{"compound": "HgPt2S3", "space_group": "P-3m1, No. 164", "method": "r²SCAN", "remark": "without scattering by electrons; metallic, and in good metals electrons carry most of the heat; the lattice part leaves out scattering by electrons, so may be too high", "lattice thermal conductivity along the a axis at 300 K from the Boltzmann transport equation with r2SCAN [W/(m K)]": 4.10, "r2SCAN lattice thermal conductivity κL in the b direction at 300 K from the phonon Boltzmann equation [W/(m K)]": 4.10, "lattice thermal conductivity along [001] at 300 K obtained by solving the BTE with r2SCAN force constants [W/(m K)]": 1.43, "lattice contribution to the thermal conductivity at 300 K (directional average, single isotope per element, r2SCAN + BTE) [W/(m K)]": 3.24, "highest principal lattice thermal conductivity (LTC) at 300 K from an r2SCAN phonon BTE calculation [W/(m K)]": 4.10}